First-principles data

crystal; symmetry; method; remark; hole mass (harmonic mean over directions) [m_e]
sodium copper oxide (NaCu7O4); C2/m, no. 12; r²SCAN; doubtful; 0.876